Computed values

According to RPBE at r²SCAN's lattice, C on Si's site next to C on Si's site in 3C-SiC (F-43m) (3C polytype, charge +1, Cs symmetry) has a mean distance from C to 3 C neighbours (for the defect's C with the shorter distance to its nearest C) of 1.542 Å and a bond length C-C (the 4th shortest at the defect) of 1.574 Å.